First-principles data

At the SevenNet-0 (machine-learned potential) level, orthorhombic KScTi₂O₆ [Imm2] shows an E_f of -2.94 eV per atom. According to HSE06, orthorhombic BaCaNi₂Ru₂Ge₄ [C222] has a volume of 18.6 Å³ per atom. At the WC level, cubic YPt [Pm3̄m] shows a density of states within about 0.2 eV of the Fermi energy of 0.534 states/eV per atom and an average v_F of 8.190 10⁵ m/s. At the r2SCAN+D3(BJ)-ATM level, cubic CuGaC₄P₄ [P4̄3m] shows an electron effective mass of 1.36 m₀. According to r2SCAN-L, cubic CaAu₂In [Fm3̄m] has a volume of 21.8 Å³ per atom. According to r2SCAN+rVV10, trigonal W₂S₃Te [P3m1] (uniaxial strain ∥ [112̄0]: -1%) has a volume of 19.6 Å³ per atom. According to EAM (force field), rhombohedral Ta₂NiAl₃ [R3̄m] (remark: doubtful: it relaxed to a cell whose proportions differ from the given one's by over 8%) has a volume of 16.0 Å³ per atom. According to SCAN, cubic Mn₂CoSn [F4̄3m] (+2% equibiaxial strain in (111), other strain components zero) (remark: doubtful: the run may have ended in a false, metastable or unconverged electronic or spin state) has a spin polarisation in the vicinity of the Fermi level of 68.22 % and a highest spin magnetic moment among all atomic sites of 3.839 Bohr magnetons. According to PBEsol+DMFT, Mo3AsP2 [P-62c] has a largest screened d-shell local moment in the paramagnetic phase of 0.081 Bohr magnetons, a max. instantaneous d moment of 1.729 Bohr magnetons and a ratio of the quasiparticle effective mass to the band mass of 1.098. According to optB88-vdW, tetragonal Zn₂PtAg [P4/mmm] has a volume of 15.4 Å³ per atom. According to PBEsol, In7P6Sb [R3m] (+4.5% shear strain between [1-100] and [11-20]) has an E_strain of 5.014 meV atom⁻¹ and a σ_shear of 1.413 GPa. At the HSE06 level, hexagonal CsZnP [P6₃/mmc] shows an E_f of -0.46 eV per atom.